Calculated properties

With r2SCAN, we obtain for trigonal Ni₂AuCuSn₄ (P312) an atomic volume of 18.7 Å³/atom.
Calculations on tetragonal Ni₄BPb (P4/mmm) with optB88-vdW yield an atomic volume of 13.2 Å³/atom.